PBEsol ΔSCF on r²SCAN+rVV10 geometries gives an Al atom (in C4H10AlO4; bonded to O and C, and to 3 O of the surface) of the adsorbed product of the step O-AlMe(OiPr)* + O3 → O-AlMe(OCMe2-OOOH)* (earlier: AlMe2(OiPr) monomer binds at O-H and loses Me as CH4) on α-Al2O3 (0001) (hydroxylated, bridging OH: 15.3 nm⁻²) (at a coverage of 0.73/nm²) (remark: its lab check passed, but had no case like this; its calibration, in a metal, may not carry over; the product may have lower forms) a binding energy Eb of the aluminum 2p3/2 level with respect to the vacuum level of the surface without adsorbates (calibrated to one measured line) of 77.47 eV.

ωB97X-D3(BJ) gives the gas-phase ligand exchange GeCl(CH3)3 + Al(CH3)3 → Ge(CH3)4 + Al(CH3)2Cl a change in entropy from reactants to products at 298 K and 1 bar of -9.7 J/(mol K) and a vibrational zero-point term in ΔrH of 3.9 kJ mol⁻¹.

RPBE gives diffusion of the interstitial H along the coincidence interface of Si-terminated NiSi2(111) with Ta-terminated WC-type TaN(0001) (7:12 surface unit cells, twist angle 10.9°, in-plane strain in TaN of -1% and -1%) (remark: the same calculation in r2SCAN missed its lab check; an idealized interface) a ΔE_seg (reference: same defect in bulk NiSi2, negative = segregation favored) of -1.75 eV.

LDA predicts that a bilayer of HfSSe (Se-Hf-S from the bottom) on HfSe2 in AbC AcB stacking (sites lettered from the bottom, anions in capitals, strained to a common lattice) (remark: not checked against measurements; rough, as the gap is nearly or fully closed) has an Ev vs. top-surface vacuum level of -5.327 eV and a vacuum-aligned CBM (top-side vacuum reference) of -5.242 eV.

HSE06 on r²SCAN geometries gives a Ga atom (bonded to 5 O at 1.86 to 2.05 Å) in indium gallium oxide (amorphous, 1 In per 2 Ga) (undefected host, quenched structure no. 6) (remark: such values missed their lab check; a learned potential made the glass) a ⁷¹Ga C_Q of 22.9 MHz.

PBEsol gives a 4-atom Mn cluster on bare RuO2(110) (lowest form found, unreacted with the surface) (remark: the same calculation in r2SCAN+rVV10 missed its lab check; rests on an intact structure that is metastable against reacting with the surface; the slab's magnetism may be an artefact) an Eb = [n E_adatom/slab − E_cluster/slab − (n − 1) E_slab]/n of 0.15 eV, an energy required to detach a single atom from the cluster onto the bare surface as an isolated adatom of 0.22 eV, a per-atom atomisation energy of the adsorbed cluster into gas-phase atoms, leaving the clean slab of 4.12 eV and a fragmentation energy into adsorbed clusters of 2 and 2 atoms of 0.17 eV.

r²SCAN molecular dynamics gives one impact of a neutral 50 eV Ar atom on α-quartz SiO2(0001) with 9.7 geminal silanols per nm², after 6.3 exchanges per nm² of OH for F (incident along the normal, aimed at a point 0.1 Å from the highest Si atom, on a line that passes 1.10 Å from F 0.1 Å above the top and 1.50 Å from O 0.4 Å below the top, slab at 0 K) (remark: one trajectory, not a mean) a maximum O recoil energy in the slab of 7.90 eV, a maximum H recoil energy in the slab of 0.61 eV and a maximum F recoil energy in the slab of 13.15 eV.

r²SCAN ΔSCF on r²SCAN+rVV10 geometries predicts that a surface Ge atom (bonded to 2 Ge; 0.4 Å above the adsorbate-free surface's top heavy atom) beside intact adsorbed CH2 on Si0.5Ge0.5(100)-(2×1), with one H on each dimer atom (coverage 0.82 per nm²) (remark: one random arrangement of the alloy; partly dissociated, with a bond stretched by over 18%; a 3p hole stands in for the 3d one; at best metastable, as a reacted form is lower; a bond of the surface opens) has a Ge 3d5/2 CLS in the initial-state approximation, relative to the substrate peak of 0.13 eV and a Ge 3d5/2 XPS shift due to final-state effects, measured from the substrate's own peak of -0.02 eV.

HSE06 gives B on the Al site complexed with Hf on the Al site in w-AlN (charge 0, spin 1/2, about C1 symmetry, nucleus: N with 4 Al at 1.89 to 1.92 Å, 3.54 Å from the atom with the most spin) a ¹⁴N isotropic hyperfine coupling constant of 22.0 MHz, a dipolar hyperfine coupling T of ¹⁴N (A∥ = A_iso + 2T) of 1.22 MHz, a CQ(¹⁴N) of 0.33 MHz, an EFG asymmetry (Vxx − Vyy)/Vzz of 0.50, a ∫(ρ↑ − ρ↓) dV over the atom's Voronoi cell of 0.049 electrons and a s-projected spin magnetization within the atom's PAW sphere of 0.007 electrons.

DD-r²SCAN gives Co on Hf's site in HfSiO4 [I41/amd] (in its lowest form at each charge) (remark: not checked against measurements) a defect relaxation volume for q = 0 of -3.3 Å³.

RPBE//rev-vdW-DF2 predicts that the loss of one Cl atom from adsorbed RuCl4 to the Ru(0001) surface, leaving RuCl3* and Cl*, at a chlorine precoverage of 5.9 atoms per nm² (periodic surface cell of 1.02 square nanometres) (remark: the barrier may be too high, as the path starts above the reactants' lowest state; any barrier to entering the layer is left out; only an estimate, as no saddle converged) has an ETS relative to the gas-phase reactant of 0.33 eV.

r²SCAN predicts that an In atom (bonded to 5 O; 3.76 Å from the defect) at interstitial H (charge -1; as H on metal; nearest metals In at 1.8 Å, Ga at 2.5 Å, Ga at 2.8 Å, Ga at 2.9 Å and Ga at 3.0 Å) in indium gallium oxide (amorphous, 2 In per 1 Ga) (remark: not checked against measurements; a learned potential made the glass; usually not the lowest form at this charge; includes a lasting rearrangement of the glass; without the cell's charged background, about 0.2 eV higher per unit of positive charge; with the core hole its sign may differ) has an initial-state In 1s core-level shift (CLS) from the mean In binding energy in the defect-free film of -0.05 eV and an initial-state indium 1s core-electron binding energy minus that of the same atom without the defect of 0.33 eV.